Calculated properties

Y2Sc2CdIn11 (space group Cm, No. 8), large pair separation
functional: LDA
average DOS within approximately ±0.4 eV of the Fermi level: 0.444 states/eV per atom

HfTi3N (space group Pmn21, No. 31), neutral Hf self-interstitial, supercell of 30 atoms
functional: r²SCAN
average DOS within approximately ±0.4 eV of the Fermi level: 0.716 states/eV per atom